Calculated properties

thermal Ru ALD (precursor: Ru(acac)2(CO)2, reactant: HCOOH, substrate: Ru(10-15)), doses: 10 Pa for 2 s then 100 Pa for 10 s, with 5 s purges, acac: acetylacetonate | a mean-field microkinetic model on RPBE//rev-vdW-DF2 (worse than guessing on published processes) (remark: this model missed its lab check; every site acts as a step edge in the model; the model has no sink for the precursor's carbon, so any that stays limits growth; self-limited growth) | net areal density of Ru atoms added per cycle at 200 °C 0.60 atoms/nm² | net areal density of Ru atoms added per cycle at 300 °C 0.38 atoms/nm²